crystal	symmetry	system	functional	result
CsLuZnTe3	Cmcm	-	r2SCAN+rVV10	r2SCAN phonon thermal conductivity in the a direction at room temperature from Boltzmann transport theory 2.01 W/(m K); component of the lattice thermal conductivity tensor along b at room temperature (DFT-r2SCAN, BTE) 0.50 W/(m K); phonon thermal conductivity along the c axis at room temperature from r2SCAN Boltzmann transport calculations 1.25 W/(m K); κ-weighted median phonon MFP (r2SCAN, BTE, 300 K) 17.5 nm; r2SCAN-BTE orientationally averaged lattice thermal conductivity at room temperature in the isotopically pure limit 1.26 W/(m K); Γ_4ph/Γ_total of heat-carrying phonons at room temperature (r2SCAN, BTE) 11.0 %
SrZn2O3	Immm	-	ensemble Monte Carlo (on r2SCAN's valleys corrected by HSE06)	electron drift mobility in the field direction from Monte Carlo simulation 140 cm² V⁻¹ s⁻¹; average energy per electron in an electric field of 300 kV/cm 0.153 eV; average electron velocity over the first 50 nm at 300 kV/cm 1.69 10⁷ cm/s; v_drift (electrons, F = 300 kV/cm) 1.78 10⁷ cm/s
In3GeO6	R-3	-	isotropic Eliashberg theory in r2SCAN	Tc obtained from the isotropic Eliashberg equations with the r²SCAN functional 0.0 K
chalcopyrite BeSnAs2	I-42d	temperature: 900, bands: hse06, carriers: holes, doping: 19	strained cells' levels (r2SCAN, without spin-orbit coupling)	deformation potential constant for holes 2.2 eV